Calculated properties

MoTe2, sheet, +3% biaxial strain in its plane; BLYP; WF 4.61 eV
TaSSe, sheet, keeping the MoSSe lattice; DFT-LDA (remark: doubtful); WF 5.54 eV
WVSe2Te2, sheet, on the lattice of WMoSe2Te2; GGA-PBEsol (remark: doubtful); WF 4.76 eV
Ti2Te3S, sheet, keeping the Mo2Te3S lattice; PW91 (remark: doubtful); WF 4.89 eV
TaSnS3Se, sheet; DFT-LDA; WF 5.50 eV
HfSnSe2Te2, sheet, keeping the HfTiSe2Te2 lattice; r²SCAN (remark: doubtful); WF 5.17 eV
H2FeO2, sheet; GGA-PBEsol; WF 1.55 eV
TaMoSe3Te, sheet, -2% biaxial strain in its plane; GGA-PBEsol (remark: doubtful); WF 5.38 eV